Simulation summary

Crystal & Case & Method & Remark & Result \\
\hline
OH-terminated α-cristobalite SiO2(101) bearing 4.9 single Si–OH groups per square nanometer & F atom (in FXe; bonded to Xe) of reacted XeF2 (split into FHOXe (with OH from the slab, with no bond to the surface) and F (on Si)), coverage = 0.61/nm2 & HSE06 ΔSCF on r²SCAN+rVV10 geometries & not checked against measurements; other products may be lower & core-level F 1s binding-energy shift (relative to F bonded to Xe in gaseous XeF2) -1.73 eV \\
hafnon (HfSiO4) & F-on-O substitution neighboring an O vacancy (F_O–V_O), charge +1, atom: F with 1 Si at 1.79 Å and 2 Hf at 2.25 to 2.46 Å, part of the defect & PBEsol ΔSCF on r²SCAN geometries & such values missed their lab check, which had only other elements & core-level F 1s binding-energy shift (relative to F on O's site at charge +1) -1.11 eV \\
TiN(111), with a full layer of O in the places of the next N, and H on one O in three & F atom (bonded to Ti of the surface; one of 2 alike) of reacted XeF2 (split into Xe (with no bond to the surface) and 2 × F (on Ti)), coverage 1.08 per nm² & PBEsol ΔSCF on r²SCAN+rVV10 geometries & not checked against measurements; an idealized termination; other products may be lower & core-level F 1s binding-energy shift (relative to F bonded to Xe in gaseous XeF2, after adding the adsorbate-free surface's work function) -3.20 eV \\
clean m-ZrO2(-111) & F atom (in F5W; bonded to W, and to Zr of the surface; F-W 2.06 Å, F-surface Zr 2.19 Å) of reacted WF6 (split into F5W (on O and Zr) and F (on Zr)), coverage = 0.75/nm2 & HSE06 ΔSCF on r²SCAN+rVV10 geometries & not checked against measurements; other products may be lower & core-level F 1s binding-energy shift (relative to F bonded to W in gaseous WF6) -3.15 eV \\